crystal  space group  system  method  remark  work function φ [eV]
CrP<sub>2</sub>(100)  C2/m  14.1 Å thick film  HSE06  -  4.62
Ti<sub>2</sub>Pd<sub>2</sub>Ag(100)  P4/mbm  14.8 Å thick film  r²SCAN+D3(BJ)-ATM  -  3.92
MgTiZn<sub>2</sub>(110)  Fm-3m  6.7 Å thick film  mBEEF  -  4.51
TaRh<sub>4</sub>Al<sub>5</sub>(110)  P4/mmm  6.2 Å thick film  HSE06  -  4.56
PtAg<sub>5</sub>(110)  P4/mmm  4.0 Å thick film  HSE06  doubtful  4.58
Ti<sub>3</sub>Te<sub>2</sub>  I4/mmm  2D form, 3-layer slab  HSE06+D3(BJ)  doubtful  4.18
Ag<sub>4</sub>CuIn<sub>3</sub>(11-20)  P3m1  7.7 Å thick film  HSE06  -  4.05
CoCu<sub>2</sub>Al<sub>3</sub>(11-20)  P3m1  6.8 Å thick film  vdW-DF-cx  -  4.08